amorphous Si3N4 with surface densities of 4.3 NH2 and 4.3 NH per nm², reaction [C2F3O2]* + MoCl5 → Cl* + [C2F3O2]MoCl4 at a full inhibitor layer of CF3COOH (bound by CF3COOH + NH2* → C2O2F3* + NH3; 3.4 per nm²), less one molecule per cell,, supercell area 1.16 nm², p_gas = 10 Pa | transition-state theory on optB88-vdW//r²SCAN+rVV10 (remark: not checked against measurements; its edge-sharing tetrahedra may be unusually reactive; one patch of a glass that a learned potential made; the slab has a lower form; with estimated vibrations) | log10 of the net rate per site in s⁻¹, ignoring competing reactions (250 °C) -12.6 | log10 of the net rate per site in s⁻¹, ignoring competing reactions (400 °C) -10.1 | log10 of the net rate per site in s⁻¹, ignoring competing reactions (550 °C) -8.4
methylated amorphous SiO2 as a model for SiOCH, with 2.8 Si–CH3 nm⁻² and 1.4 OH nm⁻², reaction O-H* + MoCp2H2 → O-MoH(C5H5)2* + H2 (MoCp2H2 = bis(cyclopentadienyl)dihydridomolybdenum), supercell area 1.45 nm², p_gas = 10 Pa | transition-state theory on r²SCAN+rVV10 (remark: this method missed its lab check on sticking probabilities; one patch of a glass that a learned potential made; the slab may have a lower form; with estimated vibrations) | log10 of the net rate per site in s⁻¹, ignoring competing reactions (150 °C) -13.9 | log10 of the net rate per site in s⁻¹, ignoring competing reactions (250 °C) -11.4 | log10 of the net rate per site in s⁻¹, ignoring competing reactions (350 °C) -9.7 | log10 of the net rate per site in s⁻¹, ignoring competing reactions (450 °C) -8.4
clean W(110) surface, reaction [S]* + Hf(OtBu)4 → OtBu* + [S]Hf(OtBu)3* (Hf(OtBu)4 = tetrakis(tert-butoxo)hafnium) at a full inhibitor layer of butanethiol (bound by BuSH → C4H9* + S* + ½ H2; 2.7 per nm²), supercell area 1.48 nm², p_gas = 10 Pa | transition-state theory on rev-vdW-DF2//r²SCAN+rVV10 (remark: not checked against measurements; the product can fall back, so it assumes a further step that takes 1 s; with estimated vibrations) | log10 of the net rate per site in s⁻¹, ignoring competing reactions (150 °C) -39.7 | log10 of the net rate per site in s⁻¹, ignoring competing reactions (250 °C) -36.3 | log10 of the net rate per site in s⁻¹, ignoring competing reactions (350 °C) -33.9
OH-terminated amorphous Al2O3 (7.2 OH nm⁻²), reaction [C2H2N3]H* + MoCl5 → [C2H2N3]MoCl4* + HCl at a full inhibitor layer of 1,2,4-triazole (bound by triazole + OH* → C2H2N3* + H2O; 2.7 per nm²), supercell area 1.11 nm², p_gas = 10 Pa | transition-state theory on rev-vdW-DF2//r²SCAN+rVV10 (remark: not checked against measurements; one patch of a glass that a learned potential made; the slab has a lower form; with estimated vibrations) | log10 of the net rate per site in s⁻¹, ignoring competing reactions (250 °C) -13.7 | log10 of the net rate per site in s⁻¹, ignoring competing reactions (400 °C) -10.0 | log10 of the net rate per site in s⁻¹, ignoring competing reactions (550 °C) -8.3
clean Ru(0001) surface, reaction Hf(NMe2)4 → Hf(NMe2)3* + NMe2* (Hf(NMe2)4 = tetrakis(dimethylamido)hafnium) at a full inhibitor layer of acetylacetone (enol) (bound by Hacac → C5H7O2* + ½ H2; 2.5 per nm²), less one molecule per cell,, supercell area 1.57 nm², p_gas = 10 Pa | transition-state theory on r²SCAN+rVV10 (remark: not checked against measurements; from a constrained structure, not a true saddle; other bonds change too; the inhibitors move aside, over an unknown barrier; the product can fall back, so it assumes a further step that takes 1 s; with estimated vibrations) | log10 of the net rate per site in s⁻¹, ignoring competing reactions (150 °C) -20.9 | log10 of the net rate per site in s⁻¹, ignoring competing reactions (250 °C) -20.7 | log10 of the net rate per site in s⁻¹, ignoring competing reactions (350 °C) -20.6